| crystal | space group | case | theory | surface energy [J/m2] |
|---|---|---|---|---|
| ordered Ga0.8Al0.2As | Cm | (010) surface plane, 8.2 Å film | DFT (PBE) | 0.6 |